First-principles data

Compound; Space group; Case; Theory; Remark; Result
defect chalcopyrite ZnGa2Te4; I-4; Te vacancy; r2SCAN+rVV10 with HSE06 band edges; -; "ε(0/2+) − E_v 0.28 eV; E_c − ε(0/2+) 1.52 eV; ε(−/0) − E_v 1.28 eV; E_c − ε(−/0) 0.52 eV; ε(2−/−) − E_v 1.44 eV; E_c − ε(2−/−) 0.37 eV"
monoclinic hafnium oxide; -; complex formed by the H interstitial and a substitutional Ca impurity at the Hf site; r²SCAN; the host may rearrange around Ca_Hf–H_i(+1); ε(−/+) − E_v 0.07 eV
minrecordite (CaZn(CO3)2); -; substitutional Li impurity at the Zn site; r2SCAN with HSE06 band edges; further charges may be stable; "ε(−/0) − E_v 1.45 eV; E_c − ε(−/0) 4.73 eV"
CuAlTeSe; Cc; Al on Cu's site; HSE06; -; "ε(0/2+) − E_v 1.25 eV; E_c − ε(0/2+) 0.91 eV; ε(2−/0) − E_v 2.12 eV; E_c − ε(2−/0) 0.04 eV"
Li4Ca(BO3)2; #58; substitutional Si impurity at the B site; r2SCAN with HSE06 band edges; -; "ε(0/+) − E_v 3.50 eV; E_c − ε(0/+) 3.19 eV; ε(−/0) − E_v 4.30 eV; E_c − ε(−/0) 2.38 eV"
α-quartz SiO2; P3221; Ga on Si's site next to Mg on Si's site; PBE0; -; "ε(−/0) − E_v 3.02 eV; ε(2−/−) − E_v 3.85 eV"
monoclinic As2Se3; P21/c; F on Se's site, site 4e at 0.13 0.62 0.6; r2SCAN+rVV10 with HSE06 band edges; -; "ε(0/+) − E_v 0.96 eV; E_c − ε(0/+) 1.04 eV; ε(−/0) − E_v 1.22 eV; E_c − ε(−/0) 0.78 eV"
MgHgCd2Se4; #121; substitutional Al impurity at the Mg site; r2SCAN+rVV10 with HSE06 band edges; -; "ε(0/+) − E_v 1.59 eV; E_c − ε(0/+) 0.01 eV"
columbite-type magnesium metavanadate; -; substitutional Mo impurity at the vanadium site; DD-RSH-CAM; further charges may be stable; "ε(0/+) − E_v 2.33 eV; E_c − ε(0/+) 2.16 eV"
m-zirconia; -; complex formed by a substitutional Ti impurity at the Zr site and a substitutional Si impurity at the Zr site; r²SCAN; -; "ε(0/+) − E_v 0.25 eV; ε(−/0) − E_v 3.27 eV"
strontium germanate (SrGeO3); #221; O vacancy; DD-RSH-CAM; "further charges may be stable; The perfect crystal gains by a distortion that a defect or a carrier set off in another calculation, so it is probably unstable at 0 K, and these numbers are for the undistorted form"; "ε(+/2+) − E_v 3.21 eV; E_c − ε(+/2+) 0.02 eV; ε(0/+) − E_v 3.23 eV; E_c − ε(0/+) 0.00 eV"
Cu2CdSiTe2Se2; #42; H interstitial; r2SCAN+rVV10 with HSE06 band edges; -; "ε(−/+) − E_v 0.51 eV; E_c − ε(−/+) 0.68 eV"